First-principles data

optB88-vdW on rev-vdW-DF2 geometries predicts that an ordered monolayer of the phosphonic acid C7H9O3P (R-PO(OH)2 → RPO3H* + H*, R = benzyl, H* on a surface anion) on bare wurtzite ZnO(10-10) (surface density 2.98 molecules per nm², 1 in each cell) (remark: this kind of calculation missed its lab check; such changes were mostly too negative) has a work function change upon coating (vacuum level shift, no band bending) of -0.33 eV.
PBEsol + Landauer transport predicts that nitrogen at a Σ3 (110) twist grain boundary in body-centered cubic molybdenum (interstitial site, solute coverage 2.37 atoms/nm²) (remark: the same calculation in r2SCAN missed its lab check on pure metals' clean boundaries; may not be converged) has a change in specific resistance relative to the clean grain boundary of 0.133 fΩ m², an ASR (area-specific resistance) of 0.874 fΩ m², a mean electron reflectance of 51.1 % and a Landauer conductance divided by cross-sectional area of 0.5851 ×10¹⁵ S/m².
r2SCAN-D4//ωB97X-D3(BJ) predicts that the gas-phase dissociation Ge(vinyl) → Ge + C2H3 (remark: not checked against measurements; an atom's spin-orbit lowering may be too small) has a 0 K bond dissociation energy of 2.94 eV.
HSE06 on r2SCAN geometries predicts that a Ga atom (bonded to 4 O; 3.39 Å from the defect) at an O vacancy holding two H (charge 0; as two H on metals; the missing O was bonded to 3 In and 1 Zn; nearest metals In at 1.8 Å, Zn at 2.0 Å, In at 2.2 Å, In at 2.6 Å and Ga at 3.5 Å) in a-InGaZnO<sub>4</sub> (remark: such values missed their lab check; a learned potential made the glass; includes a lasting rearrangement of the glass) has a ⁷¹Ga NMR quadrupolar coupling parameter C_Q of 16.7 MHz.
RPBE on r2SCAN geometries predicts that slip by [010] on (101) in PdSi (space group Pnma) (between atomic planes 1.55 Å apart, axes b < a < c) (remark: not checked against measurements) has a γ<sub>us</sub> (normal and lateral relaxation) of 815 mJ/m².
HSE06 ΔSCF on r2SCAN geometries predicts that a Zn atom (neighbours O at 1.91, 1.94 and 2.01 Å; H at 1.68 Å; nearest metal Zn at 2.91 Å; 1.68 Å from the defect) at interstitial H (charge -1; as H on metal; nearest metals Zn at 1.7 Å, In at 2.0 Å, In at 2.8 Å, In at 3.0 Å and Zn at 3.1 Å) in a-In–Ga–Zn–O with cation ratio In:Ga:Zn = 5:1:6 (remark: not checked against measurements; a learned potential made the glass; usually not the lowest form at this charge; without the cell's charged background, about 0.2 eV higher per unit of positive charge) has a core-electron binding energy shift ΔCEBE of Zn 2p from the Zn mean in the defect-free film of -0.11 eV.
r2SCAN+rVV10 gives a surface Si atom (bonded to H and Ge, and to 2 O of the adsorbate; 0.9 Å above the adsorbate-free surface's top heavy atom) beside reacted RuO4 (split into O3Ru (on Ge and Si) and O (on Si)) on Si<sub>0.5</sub>Ge<sub>0.5</sub>(100)-(2×1):H with one H per dimer atom (surface coverage 0.82 nm⁻²) (remark: one random arrangement of the alloy; other products may be lower) a Si-H bond distance of 1.49 Å, a Si-Ge bond distance of 2.37 Å, a distance from Si to the nearest O atom of the adsorbate of 1.62 Å and a length of the longest silicon–oxygen bond to the adsorbed species of 1.65 Å.
r2SCAN + Boltzmann transport with a constant relaxation time predicts that Mg2Ir5ZnB2 (space group P4/mbm) (r2SCAN structure) (remark: this method missed its lab check on Hall coefficients for a constant mean free path; a component's sign depends on the scattering that is assumed; so anisotropic that a polycrystal's value can lie far from the mean) has an ordinary R<sub>H</sub> (B ∥ a, B → 0, 295 K) of 1.36 ×10⁻¹⁰ m³/C, an ordinary weak-field Hall coefficient at 295 K with the field along the c axis (negative for electron-like carriers) of 1.50 ×10⁻¹⁰ m³/C and an orientation-averaged normal Hall coefficient at 295 K (low field, negative for n-type conduction) of 1.41 ×10⁻¹⁰ m³/C.
DFT-HSE06 gives interstitial hydrogen paired with interstitial nitrogen in m-HfO<sub>2</sub> (total magnetization (μB): 1 for q = +1, 0 for q = 0, metastable minimum for q = 0) (remark: one charge is never the lowest (negative U); such energies were too low in their lab check) a vertical photoluminescence energy for electron capture at charge +1 of 2.08 eV and a Franck-Condon photoionization energy for electron release from charge 0 of 4.99 eV.
DFT-PBEsol gives Hf<sub>0.5</sub>Zr<sub>0.5</sub>O<sub>2</sub>:Gd (Pca2₁, 6.25% cation-site substitution, 1.56% of O sites vacant for charge balance) ((111) layer under equibiaxial strain of -3%, one Hf<sub>15</sub>Zr<sub>15</sub>Gd<sub>2</sub>O<sub>63</sub> special quasi-random cell, domain-wall-free polarization reversal through the tetragonal phase) (remark: the same calculation in r2SCAN+rVV10 missed its lab check; real films switch at far lower fields) an E<sub>c</sub> (intrinsic, max. path slope, forward) of 8.5 MV/cm and a backward intrinsic coercive field (maximum-slope estimate from the switching path) of 4.5 MV/cm.
rev-vdW-DF2 gives Si<sub>2</sub>Cl<sub>6</sub> adsorbed on the silicon-terminated (021) face of the C49 polymorph of TiSi<sub>2</sub> (a axis shortest, b axis longest) (remark: this method missed its lab check) an E<sub>ads</sub> (negative if bound) of -0.48 eV and a formation energy E<sub>f</sub> with respect to gaseous HCl, SiH<sub>4</sub> and H<sub>2</sub> of -5.23 eV.
rev-vdW-DF2 predicts that COOH adsorbed on the Ru(0001) surface with 1.9 preadsorbed Cp ligands per nm² (in-plane cell area 1.59 nm²) has a minimum bond length from adsorbed-species oxygen to surface ruthenium of 2.17 Å, a minimum bond length from adsorbed-species carbon to surface ruthenium of 2.03 Å, a r<sub>max</sub>(O–C), adsorbate-internal bonds of 1.35 Å and an oxygen–hydrogen bond length in the adsorbate of 0.98 Å.
r2SCAN + spin-orbit coupling predicts that hexagonal Li<sub>2</sub>Sb (space group P-62c, no. 190) (DFT-r2SCAN optimised crystal structure) has a (ρ₀λ)_a, constant mean free path of 273 ×10⁻¹⁶ Ω m², a ρλ along the c axis at constant λ of 20.3 ×10⁻¹⁶ Ω m² and a resistivity × mean free path (constant MFP, based on direction-averaged conductivity) of 53.0 ×10⁻¹⁶ Ω m².
transition-state theory on HSE06-D3(BJ)//r2SCAN+rVV10 gives acetone adsorbed on amorphous Al2O3 with 7.2 OH per nm² (1.11 nm² cell) (remark: not checked against measurements; includes a surface proton's move; one patch of a glass that a learned potential made; the slab has a lower form) an Arrhenius activation energy of molecular desorption at 250 °C of 0.99 eV, a log10 of the rate coefficient for molecular desorption in s⁻¹ at 150 °C of 6.2, a log10 of the rate coefficient for molecular desorption in s⁻¹ at 250 °C of 8.5, a log10 of the rate coefficient for molecular desorption in s⁻¹ at 350 °C of 10.0 and a log10 of the rate coefficient for molecular desorption in s⁻¹ at 450 °C of 11.0.
B3LYP-D4/C-PCM predicts that the sixth transition state in the aqueous cleavage of the Si-O bond of Si(NH2)2(OH)-OSiH3 (a cluster model of silicon oxynitride) by water (helped by H3PO4) (3 further explicit waters, etchant at 1 mol/L, associative path; at this point: Si-O forms) has a Si–O distance to the leaving group of 1.661 Å, an unsigned wavenumber of the imaginary mode of 88 1/cm, a length of the forming Si–O bond of 2.706 Å and an angle between the forming bond and the leaving-group bond of 164 °.
scalar-relativistic LDA gives a neutral Y atom interacting with a neutral Ag atom in vacuum (energies in the center-of-mass system, collision at zero impact parameter, lowest state found) (remark: not checked against measurements) a closest-approach distance at 1000 eV of 0.680 Å and a closest-approach distance at 3000 eV of 0.4803 Å.